- YAlTeO6 (P-31c), at 600 K: DFT (r2SCAN) lattice thermal conductivity within one 100 nm grain (a) 4.7 W/(m K), lattice thermal conductivity within one 100 nm grain (b) 4.7 W/(m K), lattice thermal conductivity within one 100 nm grain (c) 3.6 W/(m K)
- trigonal BaPtGeO6 (P312, trigonal), 600 K: DFT (r2SCAN) lattice thermal conductivity within one 100 nm grain (a) 2.4 W/(m K), lattice thermal conductivity within one 100 nm grain (b) 2.4 W/(m K), lattice thermal conductivity within one 100 nm grain (c) 1.2 W/(m K)